fluorinated ZnO(10$\bar{1}$0) (wurtzite, rearranged, with F) following O → 2 F substitution at 4.5 sites/nm², reaction O(surface) + F2(g) → 2 F(surface) + 1/2 O2(g), 1.34 nm² cell; HSE06//r2SCAN+rVV10 (remark: not checked against measurements; a rebuilt layer, which a real surface needn't reach); mean reaction energy (from zero up to this coverage) -3.95 eV